Calculated properties

crystal	case	theory	remark	initial-state average ICOHP of the back bonds to Au left unbroken, for surface Au that gains 1 added S neighbors [eV]	post-modification mean ICOHP of surviving Au-Au back bonds at surface Au bonded to 1 added S [eV]
bare Au(100) following sulfur adsorption, 17.8 × 10¹⁴ cm⁻² S added	1.34 nm² cell	r2SCAN+rVV10	a rebuilt layer, which a real surface needn't reach; from a provisional projection	-0.67	-0.66